DFT results

Zr2N2Se in P-3m1 was studied in DFT-HSE06, where its computed band gap equals 1.14 eV.
Within DFT-r2SCAN, Na3Li(NO3)4 in R32 is found to have a mean Bader charge (Na) of 0.90 e, a mean Bader charge (Li) of 0.94 e, a mean Bader charge (N) of 0.90 e and a mean Bader charge (O) of -0.61 e.
NaLuPdO3 in C2/m was studied in DFT-r2SCAN, where its field gradient Vzz (Na) equals -0.64 ×10²¹ V/m², its field gradient's asymmetry (Na) equals 0.86, its quadrupole coupling size (Na) equals 1.60 MHz, its highest NQR line (Na) equals 0.894 MHz, its field gradient Vzz (Lu) equals -17.5 ×10²¹ V/m² and its field gradient's asymmetry (Lu) equals 0.42.
Within DFT-r2SCAN, Na2ZrOsO6 in Fm-3m is found to have a computed band gap with spin-orbit coupling of 0.00 eV.
TiRhAs in P-62m was studied in DFT-r2SCAN, where its colour CIELAB (L*) equals 76, its colour CIELAB (a*) equals -1, its colour CIELAB (b*) equals 1 and its colour CIELAB (C*) equals 1.
Sr2YCu2CoO7 in Fmmm was studied in r²SCAN+U, where its quadrupole coupling size (Co) equals 64.4 MHz and its highest NQR line (Co) equals 13.3 MHz.
Within DFT-r2SCAN, LaCo2P2 in P4/nmm is found to have a field gradient Vzz (La) of -0.51 ×10²¹ V/m², a field gradient's asymmetry (La) of 0.00, a quadrupole coupling size (La) of 2.54 MHz and a highest NQR line (La) of 0.544 MHz.
KMoH2Br8 in P-1 was studied in r²SCAN+U+rVV10, where its effective density of valence states at 300 K equals 5.1e+19 per cm³, its distance to the next valence band of its spin equals 0.00 eV and its distance to the valence top of the other spin equals 0.12 eV.
Ni2InSn2 in Pmmn was studied in DFT-r2SCAN, where its formation energy equals -0.11 eV per atom.
Within DFT-r2SCAN, Ta2Pd3S8 in Pbam is found to have a bulk modulus of 28 GPa.
Within DFT-r2SCAN, Li2MgTi9O20 in Pm is found to have a mean Bader charge (Li) of 0.91 e, a mean Bader charge (Mg) of 1.77 e, a mean Bader charge (Ti) of 2.34 e and a mean Bader charge (O) of -1.23 e.
Within DFT-r2SCAN, Sr2Pd4Zn5 in Fmmm is found to have a mean Bader basin volume (Sr) of 19.3 Å³, a mean Bader basin volume (Pd) of 22.9 Å³ and a mean Bader basin volume (Zn) of 16.8 Å³.
HoRh2 in Fd-3m was studied in DFT-r2SCAN, where its shear modulus equals 67.6 GPa, its Young's modulus equals 179 GPa, its Poisson ratio equals 0.33, its density equals 11.9 g/cm³, its hydrostatic bulk modulus equals 172 GPa and its universal anisotropy index equals 0.38.
Within DFT-r2SCAN, Mg4Ga2N in I41/amd is found to have a states at the Fermi level of 0.11 per eV per atom.
Ba3PbO4 in C2/m was studied in DFT-r2SCAN, where its nearest neighbours (Pb–O) equals 2.20 Å and its nearest neighbours (Ba–O) equals 2.50 Å.
SrMg2Sn2O7 in I4/mmm was studied in DFT-r2SCAN, where its energy above hull equals 68 meV/atom, its cohesive energy equals 5.07 eV/atom, its density equals 5.58 g/cm³ and its formation energy with spin-orbit coupling equals -2.426 eV/atom.
Within DFT-r2SCAN, LaIrPdGe2 in P4/nmm is found to have a mean Bader charge (La) of 1.62 e, a mean Bader charge (Ir) of -0.88 e, a mean Bader charge (Pd) of -0.88 e and a mean Bader charge (Ge) of 0.07 e.
Within r²SCAN+U, Ca3Co2Te2O12 in P1 is found to have a distance to the next valence band of its spin of 0.04 eV.
KBaPS4 in Pnma was studied in DFT-HSE06, where its computed band gap equals 3.30 eV.
Within r²SCAN+rVV10, La2GeSe in C2/c is found to have a band centre from the Fermi level (filled shells, Ge 4p) of -0.92 eV, an electrons per atom (filled shells, Se 4p) of 4.6 and a band centre from the Fermi level (filled shells, Se 4p) of -3.50 eV.
Hf3Ni2IrGa3 in P-62m was studied in DFT-r2SCAN, where its mean interband ε2 from 800 to 2500 nm equals 22.
Within DFT-r2SCAN, Y3Pd4Ge4 in Immm is found to have a formation energy of -0.92 eV per atom.
NaPbMnO4 in Imma was studied in r²SCAN+U, where its electron effective mass equals 0.42 electron masses.
Within DFT-r2SCAN, CsCaHF2 in P4/mmm is found to have an energy above hull of 3 meV/atom, a cohesive energy of 4.03 eV/atom and a density of 3.77 g/cm³.
Within r²SCAN+rVV10, CsCeHgBr6 in P312 is found to have a quadrupole coupling size (Br) of 109 MHz and a highest NQR line (Br) of 58.4 MHz.
Within r²SCAN+U shifted to the HSE06 gap, Li4MnF7 in P-1 is found to have a refractive index at long wavelengths of 1.47, an electronic permittivity of 2.15, a refractive index at 589 nm of 1.48, a birefringence at long wavelengths of 0.072, a birefringence at 589 nm of 0.076 and a Abbe number of 58.
Within r²SCAN + spin-orbit coupling, Sr2Ag2ZrS5 in C2/m is found to have a valence spin splitting of 0.00 meV, a valence spin splitting coefficient α of 0.00 eV Å, a conduction spin splitting of 0.00 meV and a conduction spin splitting coefficient α of 0.00 eV Å.
CuAlI2Br2 in C2 was studied in r²SCAN+rVV10, where its field gradient Vzz (Cu) equals 1.00 ×10²¹ V/m², its field gradient's asymmetry (Cu) equals 0.59, its quadrupole coupling size (Cu) equals 5.32 MHz, its highest NQR line (Cu) equals 2.81 MHz, its field gradient Vzz (Al) equals -0.25 ×10²¹ V/m² and its field gradient's asymmetry (Al) equals 0.78.
Within r²SCAN+U, Fe2O(BO3) in Pc is found to have a magnetic moment of 0.00 μB per atom.
C6H4Cl2CuN2S in P2_1/m was studied in r²SCAN+rVV10, where its electron effective mass equals 41.00 electron masses.
ZnPd2PtO6 in Cmmm was studied in DFT-r2SCAN, where its colour CIELAB (L*) equals 73, its colour CIELAB (a*) equals -2, its colour CIELAB (b*) equals 3 and its colour CIELAB (C*) equals 4.
Within DFT-r2SCAN, LaNiIr2Al4 in R-3m is found to have a shear modulus of 64.4 GPa, a Young's modulus of 164 GPa, a Poisson ratio of 0.27, a density of 8.39 g/cm³, a hydrostatic bulk modulus of 116 GPa and a universal anisotropy index of 0.93.